Computed values

Task: estimate the RPBE//rev-vdW-DF2 result for the reaction Ru(tmm)(CO)* → Ru(CO)* + tmm* on Ru(0001) (tmm: trimethylenemethane) (remark: this method puts whole depositions too far uphill).
Answer: reaction energy for separately adsorbed reactants and products -0.07 eV

Q: What does r2SCAN+rVV10//rev-vdW-DF2 give for the elementary step CH3NH* + * → CH2NH* + H* on Ir(111) (remark: not checked against measurements)?
A: The reaction energy for separately adsorbed reactants and products is -0.39 eV.

Q: What does HSE06-D3(BJ)//r2SCAN+rVV10 give for the reaction [C2F3O2]* + MoO2Cl2 → Cl* + [C2F3O2]MoO2Cl* at a full inhibitor layer of CF3COOH (bound by CF3COOH + OH* → C2O2F3* + H2O; 3.6 per nm²) on a-Al2O3 with an OH site density of 7.2 sites/nm² (1.11 nm² periodic slab model) (remark: not checked against measurements; a chelated product may be lower; one patch of a glass that a learned potential made; other bonds change too; the slab has a lower form)?
A: The ΔE_rxn (separated reactants → adsorbed products) is 0.32 eV.

Task: estimate the r2SCAN+rVV10 result for the reaction TiCl3* → TiCl2* + Cl* (further dissociation; following TiCl4 → TiCl3* + Cl*; the grafted Ti is bonded to three Rh of the surface) on bare Rh(111) (0.99 nm² cell) (remark: not checked against measurements; r2SCAN+rVV10's magnetism here may be an artefact).
Answer: reaction energy 0.08 eV and reaction energy into the product at the optimal site identified -0.14 eV